Calculated properties

crystal; space group; system; functional; remark; result
AlNi; Pm-3m, #221; germanium on a nickel site at an antiphase domain boundary lying on (110), R = 1/2[1-11], after in-plane sliding away from the ideal structure; r2SCAN; not checked against measurements; E_seg at the site nearest the fault plane, negative for binding -0.715 eV
Si dangling orbital (•Si≡Ge2O) in the near-interface region of HfO2/SiO2 on (001)-oriented Si0.75Ge0.25 strained to the Si lattice; -; 0.4 Å into the Si0.75Ge0.25 from interface 4, the lower (001) face of Si0.75Ge0.25 against SiO2, total charge +1, reaction: Si-H + H on an anion → bare Si + H2; r2SCAN + harmonic transition-state theory; "one path at one site in one model; only H's modes are counted; no tunnelling; the same calculation in HSE06 missed its lab check"; "kr,H/kr,D at 125 °C 2.9; kr,H/kr,D at 400 °C 2.4"
H in-diffusion saddle point at the (110)-oriented Cu surface; -; between the most favorable on-surface site and the most favorable site in the first 2.15 Å below the surface, 1.8 H atoms/nm²; rev-vdW-DF2; -; "z(H) − z(top atoms of clean surface) -1.59 Å; d_min(H–Cu) 1.62 Å; net charge on hydrogen (Bader partitioning) -0.21 e"
substrate-free HfO2 film 2 cation layers thick, cut parallel to the (110) plane of the tetragonal P42/nmc crystal; -; each surface loses 2 O per 26 Å² cell and gains 2 F per O lost, hkl referred to a 3.6 × 3.6 × 5.2 Å cell; r2SCAN+rVV10; "not checked against measurements; the film left that phase as it relaxed, and what it became depends on the search"; "mean bond length of surface fluorine with 2 cation neighbours 2.10 Å; mean QTAIM charge of surface F with 2 nearest-neighbour cations -0.74 e; mean bond length of surface oxygen with 3 cation neighbours 2.06 Å; mean QTAIM charge of surface O with 3 nearest-neighbour cations -1.28 e"
*CCHCCHO → *CCHCCO + *H over Ru(10-11); -; -; r2SCAN+rVV10//rev-vdW-DF2; not checked against measurements; surface reaction energy ΔE, each adsorbate in its own cell -0.15 eV
H-adsorbed Ni(111) (θ = 19.2 H/nm², initially adsorbate-free surface); -; reaction 1/2 H2(g) → H(surface), periodic surface cell, 0.62 nm² in area; rev-vdW-DF2//r2SCAN+rVV10; "r2SCAN+rVV10 missed its lab check; its electronic state is in doubt"; "average reaction energy from zero to this coverage -0.51 eV; ΔEr averaged over the coverage interval starting at 14.4 nm⁻² and ending at this coverage -0.48 eV"
2×1-reconstructed Si(100) with each dimer atom terminated by one H; -; reaction Si-H* + SiMe3Cl → Si-SiMe3* + HCl (ligand exchange on a hydrogen-ended surface), slab model with a 1.18 nm² lateral cell; transition-state theory on rev-vdW-DF2//r2SCAN+rVV10; not checked against measurements; "log10 of the reaction rate per free site in s⁻¹ from the gas at 1 Torr and 100 °C -18.2; log10 of the reaction rate per free site in s⁻¹ from the gas at 1 Torr and 200 °C -14.1; log10 of the reaction rate per free site in s⁻¹ from the gas at 1 Torr and 300 °C -11.4; log10 of the reaction rate per free site in s⁻¹ from the gas at 1 Torr and 400 °C -9.5; log10 of the rate constant in s⁻¹ from the adsorbed state at 100 °C -10.4; log10 of the rate constant in s⁻¹ from the adsorbed state at 200 °C -5.6"
gaseous In(hfac)3; -; hfac: hexafluoroacetylacetonato; PBE0-D3(BJ); -; "dipole moment of the molecule, μ 0.04 D; highest occupied molecular orbital eigenvalue, ε_HOMO -8.46 eV; calculated E_gap (HOMO-LUMO) 5.08 eV; zero point energy 530.3 kJ/mol; S°(298 K) 977 J/(mol K); strongest IR band position (harmonic) 1699 cm-1"
gaseous HBr; -; name: hydrogen bromide; ωB97X-D3(BJ); -; "ZPVE 0.168 eV; harmonic frequency 2706 cm-1"
clean TiN(100); -; "reaction Mo(PhEt)2 → Mo(PhEt)* + PhEt* (Mo(PhEt)2 = bis(ethylbenzene)molybdenum) at a full inhibitor layer of butylphosphonic acid (bound by BuPO3H2 → PC4H10O3* + ½ H2; 5.6 per nm²), 1.78 nm² supercell, gas pressure 10 Pa"; transition-state theory on rev-vdW-DF2//r2SCAN+rVV10; "not checked against measurements; a surface atom is drawn up, over an unknown barrier; from a constrained structure, not a true saddle; its electronic state is in doubt; the inhibitors move aside, over an unknown barrier; with estimated vibrations"; common logarithm of the forward reaction rate coefficient (per second, from the adsorbed state) at 250 °C -95.4
amorphous indium gallium zinc oxide with an atomic ratio of In:Ga:Zn = 4:2:3; -; "O atom (bonded to 2 In and 2 Zn; 3.91 Å from the defect) at an O vacancy holding one H (charge -1; as H on metal; the missing O was bonded to 2 In and 2 Ga; nearest metals In at 1.5 Å, Zn at 1.7 Å, In at 2.3 Å, Ga at 2.8 Å and Ga at 3.7 Å)"; HSE06 on r2SCAN geometries; "such values missed their lab check; a learned potential made the glass; metals trap two of the electrons, and in HSE06 such forms are almost never as stable as charge +1"; oxygen-17 quadrupolar coupling C_Q 2.74 MHz
amorphous InGaZnO4 cooled from the melt at 270 K/ps; -; "O atom (of a hydroxyl; neighbours In at 2.12 Å (which has 5 O), Zn at 2.17 Å (5 O), In at 2.37 Å (6 O); H at 0.973 Å; 0.97 Å from the defect) at interstitial H (charge +1; as a hydroxyl; nearest metals Ga at 2.6 Å, Zn at 2.7 Å, In at 2.7 Å, In at 3.0 Å and In at 3.0 Å)"; HSE06 on r2SCAN geometries; "such values missed their lab check; a learned potential made the glass; includes a lasting rearrangement of the glass"; "oxygen-17 quadrupolar coupling C_Q -5.54 MHz; electric-field-gradient (EFG) asymmetry η 0.57"
bare TiO2-terminated tetragonal SrTiO3(001); -; etch step CF4(g) → CF2 (on 1 O) + 2 F (each on 1 Ti) (CF4 breaking its C-F bond), periodic surface cell, 1.21 nm² in area; r2SCAN+rVV10; -; "r(F-C) at the TS, bond broken 1.52 Å; minimum possible magnitude of the TS imaginary frequency 389 cm-1"
the gas-phase reaction Al(iBu)3 + HF → Al(iBu)2F + isobutane; -; -; ωB97M-V//PBE0-D3(BJ); "not checked against measurements; the reactants first form a complex; the barrier from the reactants' complex may be much higher"; "one-step enthalpic barrier at 298 K, measured from the isolated reactants -25.3 kJ/mol; single-step activation free energy from separated reactants at 298 K and 1 bar 16 kJ/mol; single-step activation free energy from separated reactants at 500 K and 1 bar 44 kJ/mol; single-step activation free energy from separated reactants at 700 K and 1 bar 73 kJ/mol"
amorphous Si2N2O network; -; one N2 molecule, at one cell's bottleneck, in a ring of 5 Si, 4 N and 1 O atoms, centred 1.04 Å from the nearest atom of the undisturbed glass, closest contact N to O 2.19 Å, at the transition state; r2SCAN+rVV10; "a learned potential made the glass; for the intact gas, which may also react with the glass"; "sum of the net Bader charges of the molecule's atoms -0.18 e; molecular bond length 1.120 Å; displacement of the most displaced atom of the amorphous host 1.15 Å; deformation energy of the glass 3.25 eV"
MoO2Cl2 on mono-H-terminated Ge(100)-(2×1), both dimer atoms carrying one H each; -; undissociated, 0.78 molecules/nm²; r2SCAN+rVV10; at best metastable, as a reacted form is lower in r2SCAN+rVV10; "min. nonbonded d(Mo···H), Mo in adsorbate, H in surface 2.59 Å; largest adsorption-induced change in Mo-Cl bond length 0.017 Å; largest adsorption-induced change in Mo-O bond length 0.011 Å"
InCp adsorbed on bare bixbyite In2O3(111); -; undissociated, 0.56 molecules/nm²; r2SCAN+rVV10; "partly dissociated, with a bond stretched by over 18%; electrons probably enter the slab's conduction band, so it's sensitive to the cell and method; a lower structure may have been missed"; "shortest bond from adsorbed In to substrate In 2.81 Å; shortest In-O bond length between adsorbate and surface 2.15 Å; largest adsorption-induced change in In-C bond length 0.682 Å; largest change in C-C bond length on adsorption 0.048 Å"
HfO4Zr; P-1, #2; Na_{Hf} defect, ordered alloy, chemical potentials referenced to the elemental phases; r2SCAN with HSE06 band edges; not checked against measurements; "formation energy for EF in the middle of the band gap 7.81 eV; equilibrium charge state for a mid-gap Fermi level -3 e"
rutile O2Ti; P4_2/mnm, #136; W_{Ti} defect; DD-RSH-CAM; -; "d_min(W–O), q = +2 1.88 Å; displacement of W from the lattice site in charge state +2 0.01 Å; d_min(W–O), q = +1 1.91 Å; displacement of W from the lattice site in charge state +1 0.00 Å; d_min(W–O), q = 0 1.91 Å; displacement of W from the lattice site in charge state 0 0.01 Å"
amorphous form of Ga2O3; -; "O atom (neighbours Ga at 1.87 Å (which has 4 O), Ga at 1.90 Å (4 O), Ga at 2.13 Å (4 O); 2.45 Å from the defect) at an O vacancy (charge +1; the missing O was bonded to 3 Ga; nearest metals Ga at 1.8 Å, Ga at 1.9 Å, Ga at 2.6 Å, Ga at 3.1 Å and Ga at 3.5 Å)"; LAK on r2SCAN geometries; "not checked against measurements; a learned potential made the glass; this form is never the stable one in HSE06"; "¹⁷O Fermi contact term -112 MHz; ¹⁷O hyperfine coupling Axx (smallest-magnitude principal value) -103 MHz; intermediate-magnitude principal component of the oxygen-17 hyperfine interaction -103 MHz; largest-magnitude ¹⁷O A-tensor principal component -131 MHz"
pseudomorphic Pd/Hf(0001); -; -; RPBE; "the same calculation in r2SCAN+rVV10 missed its lab check on wetting; the slab's magnetism may be an artefact; this method wrongly makes the bulk metal magnetic"; "energy per atom to add ML 1, referenced to strain-free bulk metal (negative if wetting) -1.30 eV; layer-resolved formation energy per atom, ML 2, relative to unstrained bulk metal 0.60 eV; layer-resolved formation energy per atom, ML 3, relative to unstrained bulk metal 0.26 eV; first-monolayer wetting energy per unit area relative to the bulk metal (negative = wetting) -2.30 J/m2"
4H-SiC with a nitrided SiO2 dielectric on its polar faces; -; "Si atom (bonded to 4 C at 1.88 to 1.91 Å; 4.7 Å from the defect's centre; 6.4 Å into the 4H-SiC from the interface at the C face (000-1) of 4H-SiC) at interstitial H (charge +1; 4.5 Å into the 4H-SiC from the interface at the Si face (0001) of 4H-SiC) in a stack"; PBEsol ΔSCF on HSE06 geometries; "atoms' shifts narrowly missed their lab check; one small model of the interface; the frozen core made Si's shifts 12% too large in test molecules"; "Si 2p binding energy shift with respect to the average in the interior of defect-free 4H-SiC 0.30 eV; initial-state contribution to the Si 2p core-level shift relative to the mean line position inside defect-free 4H-SiC 0.32 eV; core-hole screening component of the silicon 2p XPS shift from the mean peak position inside the 4H-SiC without the defect -0.02 eV"
Al; Fm-3m, #225; nitrogen atoms inserted at random interstitial positions, c = 12.0/100 per lattice site; PBEsol; -; "rms displacement u_rms of atoms from their lattice sites 0.11 Å; largest principal strain against the perfect crystal at equal volume (in any cell, uncertain by up to 2 points) 0.5 %; mean number of aluminum neighbours around an interstitial 4"
missing oxygen atom in amorphous In-Ga-Zn oxide with In, Ga and Zn in the atomic ratio 1:2:1; -; averaged over sites, Fermi level at EC, chemical potential from ½O2; DD-PBE0; "a learned potential made the glass; not checked against measurements"; "charged-state formation energy (q = +2) 4.92 eV; charged-state formation energy (q = 0) 3.67 eV"